Calculated properties

* CH$_{3}$CCH$_{2}$ adsorbed on the Al-terminated NiAl(100) surface: RPBE//rev-vdW-DF2 (remark: the same calculation in rev-vdW-DF2 missed its lab check) formation energy relative to CH$_{4}$(g) and H$_{2}$(g) 2.71 eV
* OH adsorbed on Ir(111) precovered with 1.9 (Cp) per nm², 1.61 nm² cell: r²SCAN+rVV10//rev-vdW-DF2 (remark: the same calculation in rev-vdW-DF2 missed its lab check on clean surfaces; the layer has a lower arrangement that the search missed) formation energy relative to H$_{2}$O(g) and H$_{2}$(g) 0.01 eV
* HCO adsorbed on PF$_{3}$-precovered Ru(0001) with 2.9 PF$_{3}$ per nm², lateral cell area: 1.02 nm²: optB88-vdW//rev-vdW-DF2 (remark: the same calculation in rev-vdW-DF2 missed its lab check on clean surfaces) formation energy taking CH$_{4}$(g), H$_{2}$O(g) and H$_{2}$(g) as reference states 1.11 eV
* Rh(100) with adsorbed CH$_{3}$CH$_{2}$CHC: rev-vdW-DF2 (remark: this method missed its lab check) formation energy relative to CH$_{4}$(g) and H$_{2}$(g) 2.34 eV
* C substituting for Si near the SiO$_{2}$/4H-SiC interfaces on the (0001) and (000-1) faces, model 3, 4.1 Å into the amorphous SiO2 from interface 1, the Si face, (0001), of 4H-SiC against SiO2, at a site bonded to 4 O, Fermi level at the VBM of 4H-SiC, against graphite and Si: r2SCAN (remark: one site in one model; not checked against measurements) formation energy for a defect charge of +1 7.31 eV
* SiH$_{3}$SiH$_{2}$SiH$_{2}$* on Mo$_{3}$Si(110) (Si-terminated) with 14.8 F per nm² pre-adsorbed, lateral cell area: 1.35 nm²: rev-vdW-DF2 (remark: this method missed its lab check on clean surfaces; the surface itself rearranges; the layer rearranges into a lower form than its reference; the layer has a lower arrangement that the search missed; may include a further rebuilding of the surface) formation energy relative to SiH$_{4}$(g) and H$_{2}$(g) -0.37 eV
* CCCCC* on Al/Co-terminated CoAl(110) precovered with 3.3 I*/nm², lateral cell area: 0.91 nm²: r²SCAN+rVV10//rev-vdW-DF2 (remark: the same calculation in rev-vdW-DF2 missed its lab check on clean surfaces; the slab's lower magnetic state isn't used) formation energy relative to CH$_{4}$(g) and H$_{2}$(g) 10.00 eV, change in adsorption energy relative to the clean surface (positive = weaker binding) 0.94 eV
* interstitial O near the interface of HfO2/SiO2 on Si(001), 0.1 Å into the amorphous SiO2 from interface 2, the first interface of SiO2 with HfO2, bonded to 1 Hf + 1 O + 1 Si at charge 0, bonded to 1 Hf + 1 Si at charge -2, Fermi level at the VBM of Si, against O2 molecules: HISS (remark: one site in one model; not checked against measurements) formation energy for a defect charge of 0 1.01 eV
* HfCp2(NH)Cl adsorbed on Hf/N-terminated HfN(100): rev-vdW-DF2 (remark: this method missed its lab check) formation energy with Hf(s), CH$_{4}$(g), HCl(g), NH$_{3}$(g) and H$_{2}$(g) as reference species 5.23 eV
* interstitial H near the interface of amorphous SiO2 on monolayer MoS2, 7.7 Å into the amorphous SiO2 from interface 2, bonded to 1 O at charge +1, bonded to 1 Si at charge -1, Fermi level at the VBM of monolayer MoS2, against H2 molecules: r²SCAN+rVV10 (remark: one site in one model; not checked against measurements) formation energy for a defect charge of +1 -0.17 eV, formation energy for a defect charge of 0 2.18 eV, formation energy for a defect charge of -1 3.27 eV
* Ga substituting for As near the interface of Al$_{2}$O$_{3}$ with the cation-terminated In$_{0.5}$Ga$_{0.5}$As(001) surface, 0.7 Å into the In0.5Ga0.5As from interface 2, the lower cation-terminated (001) face of In0.5Ga0.5As against Al2O3, at a site bonded to 2 Ga + 2 In, Fermi level at the VBM of In0.5Ga0.5As, against α-Ga and grey As: HSE06 (remark: one site in one model; its depth differs with its charge; a hybrid's energy for a metal is a doubtful reference; not checked against measurements) formation energy for a defect charge of -1 2.41 eV, formation energy for a defect charge of -2 3.15 eV